When Si substituting for Ga in In3GaN2As2 (Amm2) (1 in 4) is calculated with LDA, the near-Fermi-level density of states (DOS, window half-width ≈ 0.4 eV) is 0.107 states/eV per atom. When AsCo₆P₅Ta₃ (C2/m, #12) (close pair) is calculated with PBEsol, the near-Fermi-level density of states (DOS, window half-width ≈ 0.4 eV) is 0.594 states/eV per atom and the pair association energy (negative favors association) is -0.027 eV. We ran AM05 on Sn substituting for Sb (Sn_{Sb}) (site 1 of 2) in In₆NPSb₄ (Pmm2, #25) (1 in 8) and found that its near-Fermi-level density of states (DOS, window half-width ≈ 0.4 eV) is 0.189 states/eV per atom. When a neutral H interstitial in La6RhSn2 (P31m) (27-atom cell) is calculated with optPBE-vdW, the near-Fermi-level density of states (DOS, window half-width ≈ 0.4 eV) is 1.096 states/eV per atom. We ran PBEsol on W substituting for Ta in TaNb2Ru5 (Pbam) (1 in 4) and found that its near-Fermi-level density of states (DOS, window half-width ≈ 0.4 eV) is 0.591 states/eV per atom. We ran r2SCAN on CrMnFeGa (F-43m) and found that its near-Fermi-level density of states (DOS, window half-width ≈ 0.4 eV) is 0.703 states/eV per atom. When CaCu₈Zn₄ (C2/m, #12) is calculated with r²SCAN+SOC, the near-Fermi-level density of states (DOS, window half-width ≈ 0.4 eV) is 0.339 states/eV per atom. When In substituting for Sn (In_{Sn}) (5-fold site) in Rh₂Sn₂Sr (Cmme, #67) (1 in 12) is calculated with HSE06, the near-Fermi-level density of states (DOS, window half-width ≈ 0.4 eV) is 0.402 states/eV per atom. We ran TM on a neutral vacancy on the Ir sublattice (V_{Ir}) in Ga₅IrU (P4/mmm, #123) (28-atom cell) (remark: doubtful: the cells may be in different spin or electronic states, so their differences needn't come from the stated change) and found that its near-Fermi-level density of states (DOS, window half-width ≈ 0.4 eV) is 0.793 states/eV per atom and its total magnetic moment per cell is 4.862 μ_B. We ran PBEsol on Ir substituting for Rh (Ir_{Rh}) in RhScTi (P4/nmm, #129) (1 in 8) and found that its near-Fermi-level density of states (DOS, window half-width ≈ 0.4 eV) is 0.995 states/eV per atom. When Cu₂PdSc₂ (P4/mbm, #127) is calculated with HSE12s, the near-Fermi-level density of states (DOS, window half-width ≈ 0.4 eV) is 0.613 states/eV per atom. When Ge substituting for As in Cu3AsSSe3 (Cm) (1 in 4) is calculated with HSE06, the near-Fermi-level density of states (DOS, window half-width ≈ 0.4 eV) is 0.271 states/eV per atom. When Y2Ni3InGe4 (P-4m2) is calculated with r2SCAN, the near-Fermi-level density of states (DOS, window half-width ≈ 0.4 eV) is 0.359 states/eV per atom. We ran r²SCAN+SOC on a neutral native Ti interstitial (Tiᵢ) in Ba₂NbO₆Ti (Fm3̄m, #225) (40-atom cell) and found that its near-Fermi-level density of states (DOS, window half-width ≈ 0.4 eV) is 0.239 states/eV per atom. We ran PBEsol on In substituting for Al (In_{Al}) in terbium dialuminide (TbAl₂) (Fd3̄m, #227) (1 in 16) and found that its near-Fermi-level density of states (DOS, window half-width ≈ 0.4 eV) is 2.414 states/eV per atom, its spin polarization around the Fermi energy is -78.40 %, its total magnetic moment per cell is 49.68 μ_B and its largest local spin magnetic moment μ_spin is 6.046 μ_B. We ran r2SCAN on a neutral Cu-on-Zr antisite defect (Cu_{Zr}) in CuMoTiZr (F4̄3m, #216) (32-atom cell) and found that its near-Fermi-level density of states (DOS, window half-width ≈ 0.4 eV) is 0.743 states/eV per atom. We ran OFR2 on B substituting for C in Mo2AlC (R3m) (25% B) and found that its near-Fermi-level density of states (DOS, window half-width ≈ 0.4 eV) is 0.552 states/eV per atom. When Hf substituting for Zr (site 1 of 3) in Zr10Si7 (P-31m) (1 in 30) is calculated with HSE06, the near-Fermi-level density of states (DOS, window half-width ≈ 0.4 eV) is 0.444 states/eV per atom. When Sn substituting for Si (Sn_{Si}) in CaPtSi (P2₁3, #198) (1 in 16) is calculated with LDA, the near-Fermi-level density of states (DOS, window half-width ≈ 0.4 eV) is 0.321 states/eV per atom. When O₄TiW (I4̄m2, #119) is calculated with LDA (remark: doubtful: a reported test of magnetic order or of stability may not show what is said of it), the near-Fermi-level density of states (DOS, window half-width ≈ 0.4 eV) is 0.334 states/eV per atom. We ran HSE06 on neutral H in an interstitial position (Hᵢ) in Ba₃PdSn₃ (P1̄, #2) (28-atom cell) and found that its near-Fermi-level density of states (DOS, window half-width ≈ 0.4 eV) is 0.420 states/eV per atom. When FeSiTi (P6̄2m, #189) is calculated with BEEF-vdW, the near-Fermi-level density of states (DOS, window half-width ≈ 0.4 eV) is 0.647 states/eV per atom, the spin polarization around the Fermi energy is 33.76 % and the largest local spin magnetic moment μ_spin is 0.993 μ_B. We ran HSE06 on Mg₅Pt₂ (C2/c, #15) and found that its near-Fermi-level density of states (DOS, window half-width ≈ 0.4 eV) is 0.315 states/eV per atom. We ran LDA on YFe4P12 (Im-3) and found that its near-Fermi-level density of states (DOS, window half-width ≈ 0.4 eV) is 0.535 states/eV per atom. We ran BEEF-vdW on In₂Ni₈P (P4/mmm, #123) and found that its near-Fermi-level density of states (DOS, window half-width ≈ 0.4 eV) is 0.806 states/eV per atom. When Ba₂GeTe₅ (Cm, #8) is calculated with HSE12s, the near-Fermi-level density of states (DOS, window half-width ≈ 0.4 eV) is 0.093 states/eV per atom. We ran BEEF-vdW on a neutral Rh-on-Ru antisite defect (Rh_{Ru}) (site 2 of 4) in Al₂RhRu₂Ta (P4mm, #99) (48-atom cell) and found that its near-Fermi-level density of states (DOS, window half-width ≈ 0.4 eV) is 0.576 states/eV per atom. When Ta substituting for Hf (Ta_{Hf}) in CdI2-type hafnium ditelluride (1 in 9) is calculated with SOGGA, the near-Fermi-level density of states (DOS, window half-width ≈ 0.4 eV) is 0.342 states/eV per atom. We ran LDA on a neutral vacancy on the Co sublattice (V_{Co}) in CCoCuLa₂ (P4/mmm, #123) (30-atom cell) and found that its near-Fermi-level density of states (DOS, window half-width ≈ 0.4 eV) is 0.698 states/eV per atom. When Ag substituting for Ru (Ag_{Ru}) in AlCoCuRu (F4̄3m, #216) (1 in 8) is calculated with PBEsol, the near-Fermi-level density of states (DOS, window half-width ≈ 0.4 eV) is 1.072 states/eV per atom, the spin polarization around the Fermi energy is -37.11 %, the total magnetic moment per cell is 10.81 μ_B and the largest local spin magnetic moment μ_spin is 1.007 μ_B. We ran HSE06 on Pt substituting for Ru in RuNi3Al4 (Cmmm) (1 in 4) and found that its near-Fermi-level density of states (DOS, window half-width ≈ 0.4 eV) is 0.290 states/eV per atom. When Ir₂La₆NiPt (R3, #146) is calculated with MS-B86bl, the near-Fermi-level density of states (DOS, window half-width ≈ 0.4 eV) is 0.750 states/eV per atom.